Calculated properties

formula, space group, case, functional, remark, result
amorphous Al2O3 with 7.2 OH per nm², -, "reaction [C2H3O2]* + MoCp2H2 → H* + [C2H3O2]MoH(C5H5)2* (MoCp2H2 = bis(cyclopentadienyl)dihydridomolybdenum) at a full inhibitor layer of acetic acid (bound by AcOH + OH* → C2H3O2* + H2O; 5.4 per nm²), less one molecule per cell,, 1.11 nm² cell, gas at 10 Pa", transition-state theory on HSE06-D3(BJ)//r²SCAN+rVV10, "not checked against measurements; from a constrained structure, not a true saddle; one patch of a glass that a learned potential made; the product can fall back, so it assumes a further step that takes 1 s; the reference layer relaxed to a lower form; the slab has a lower form; with estimated vibrations", "base-10 logarithm of the per-site net rate in s⁻¹ at 150 °C, assuming no competing reactions -27.8; base-10 logarithm of the per-site net rate in s⁻¹ at 250 °C, assuming no competing reactions -25.2; base-10 logarithm of the per-site net rate in s⁻¹ at 350 °C, assuming no competing reactions -23.4"
"In-Ga-Zn oxide (amorphous, 2:2:1 metal atomic ratio)", -, "Ga atom (bonded to 4 O at 1.80 to 1.86 Å) (the higher in coupling of 2 such), defect-free, quenched sample 2", r²SCAN with semicore states, such values missed their lab check; a learned potential made the glass, ⁷¹Ga quadrupolar coupling constant C_Q 21.3 MHz
Cu(100) (clean surface), -, "ordered monolayer of the thiol C4H10S (R-SH → RS* + ½ H2, R = butyl), 5.26 molecules per nm², 2 per cell", BEEF-vdW on rev-vdW-DF2 geometries, this kind of calculation missed its lab check; without the metal adatoms that real thiolates bind; such changes were mostly too negative, coating-induced work function change -1.62 eV
dissociative attachment process e + AlHBr → Br⁻ + AlH in the gas phase, -, -, PBE0-D3(BJ)//ωB97X-D3(BJ), not checked against measurements, thermochemical threshold at 0 K -0.14 eV
step in which adsorbed MoF₆ and adsorbed B react to give adsorbed MoF₅ and adsorbed BF on Mo(110), -, -, harmonic transition-state theory on r²SCAN+rVV10//rev-vdW-DF2, "the same calculation in rev-vdW-DF2 missed its lab check on barriers; an adsorbed state has a lower form, perhaps behind a barrier; further bonds break past the saddle", "common logarithm of the rate constant of the forward reaction in s⁻¹ per site, at 200 °C and unit coverages 1.5; common logarithm of the rate constant of the forward reaction in s⁻¹ per site, at 300 °C and unit coverages 3.6; common logarithm of the rate constant of the forward reaction in s⁻¹ per site, at 400 °C and unit coverages 5.1"
"In-Ga-Zn oxide (amorphous, 1:1:2 metal atomic ratio)", -, "O atom (neighbours Zn at 1.94 Å (which has 4 O), Zn at 1.94 Å (4 O), Zn at 2.00 Å (4 O), In at 2.25 Å (5 O)), defect-free, quenched sample 1, 1 eV broadening, energy scale calibrated to ZnO's measured peak", r²SCAN with half a core hole, not checked against measurements; a learned potential made the glass, "O K-edge XANES peak height (absolute cross section, peak 1 of 5) 1.02 Mb; peak absorption cross section at the oxygen K edge (2nd peak out of 5) 0.86 Mb; photoabsorption cross-section σ at the 3rd of 5 O K-edge peaks 1.10 Mb; peak absorption cross section σ_peak at the oxygen K edge (4th peak out of 5) 0.52 Mb; peak absorption cross section σ_peak at the oxygen K edge (5th peak out of 5) 0.52 Mb"
Ru(0001) (clean surface), -, "ordered monolayer of the phosphonic acid C12H27O3P (R-PO(OH)2 → RPO3* + H2, R = dodecyl)", r²SCAN+rVV10 on rev-vdW-DF2 geometries, "not checked against measurements; a small difference, which magnifies errors", "incremental reaction energy per added molecule (3.17 → 3.97 nm⁻², negative if exothermic) -3.4 eV; incremental reaction energy per added molecule (3.97 → 4.54 nm⁻², negative if exothermic) -3.4 eV"
a free-standing (112) film of 8 cation layers cut from tetragonal (P42/nmc) ZrO2, -, "indexed on a 3.6 × 3.6 × 5.2 Å cell, with 1 × (O replaced by 2 Cl) on each face per 37 Å² cell", r²SCAN+rVV10, not checked against measurements; it may have no barrier to the lower form; only metastable, "surface energy per unit area (mean of both faces, relative to the crystal and free HCl and H2O at 0 K) 0.68 J m-2; E − E_ref (ref.: bulk monoclinic P21/c with isolated HCl and H₂O at 0 K) 258.2 meV per cation; formation energy of the Cl-substituted slab from the clean slab and HCl with loss of H₂O, per O replaced by 2 Cl (negative if favourable) -2.903 eV; ΔE above the lowest-energy configuration found for the same film 28 meV per cation; unsigned vacuum potential jump ΔV_vac between opposite faces 0.00 eV; shift in bulk-based ionization potential from the bare-slab value (averaged over both surfaces) 2.90 eV"
the gas-phase reaction Si(NMe2)4 → SiH(NMe2)3 + MeN=CH2, -, -, transition-state theory on PBE0-D3(BJ), not checked against measurements, log10 k∞ (s⁻¹) at 200 °C -23.0; log10 k∞ (s⁻¹) at 300 °C -16.7; log10 k∞ (s⁻¹) at 400 °C -12.2
Gd-doped polar orthorhombic ZrO₂ (Pca2₁) with Gd on 6.25% of cation sites and charge-compensating vacancies on 1.56% of O sites, -, "(001) film at -3% biaxial strain, one quasi-random Zr30Gd2O63 cell, single domain, axis 1 the long one and 3 along the polarization as counted from fluorite", r²SCAN+rVV10, not checked against measurements, second-order elastic constant C11 406 GPa; second-order elastic constant C22 394 GPa; second-order elastic constant C33 436 GPa; second-order elastic constant C23 168 GPa; second-order elastic constant C13 137 GPa; second-order elastic constant C12 217 GPa
SiH adlayer on the Si-terminated (10-11) surface of hexagonal MoSi₂, -, 1.07 nm² cell, rev-vdW-DF2, -, eΦ at an adsorbate coverage of 13.1 per nm² 4.21 eV; average Bader charge per adsorbate at a coverage of 13.1 nm⁻² -0.01 e; eΦ at an adsorbate coverage of 14.1 per nm² 4.24 eV; average Bader charge per adsorbate at a coverage of 14.1 nm⁻² -0.01 e
decomposition of adsorbed CNH₂ to adsorbed NH₂ and adsorbed atomic carbon on Al/Ir-terminated IrAl(110), -, -, optB88-vdW//rev-vdW-DF2, the same calculation in rev-vdW-DF2 missed its lab check; the surface itself rearranges, activation barrier relative to the adsorbed reactant 1.50 eV
InGaZnO4, P2/m, "Zn on Ga's site next to interstitial H, Ga and Zn ordered in rows, charge +1, spin 1/2, about C1 symmetry, nucleus: Zn with 5 O at 1.93 to 2.17 Å, part of the defect, 2.06 Å from the atom with the most spin", r²SCAN on HSE06 geometries, -, quadrupole coupling constant of ⁶⁷Zn 15.6 MHz; net spin within the atom's Voronoi cell 0.005 electrons
gas-phase dissociation Ir(NMe2)2 → Ir(NMe2) + NMe2, -, -, B2GP-PLYP-D3(BJ)//ωB97X-D3(BJ), not checked against measurements, 0 K bond dissociation energy 3.53 eV
the aqueous equilibrium [SbCl2(OH)(H2O)] ⇌ [SbCl2(OH)2]⁻ + H⁺, -, -, r²SCAN-D4/SMD//B3LYP-D4 with 12 explicit outer waters, the same calculation in ωB97M-V/SMD missed its lab check; the method's mean absolute error on like measurements is 2.6 log units, "dissociation constant (pKa, 25 °C) -0.4"
β-Si3N4(0001) with 6.0 Cl and 6.0 NH per nm², -, surface Si atom (bonded to 4 N; 3.2 Å below the surface's top heavy atom; one of 9 alike), HSE06 ΔSCF on r²SCAN+rVV10 geometries, "its lab check passed, but had no case like this", Si 2p3/2 core-electron binding energy (CEBE) relative to vacuum after calibration to a single measured line 106.96 eV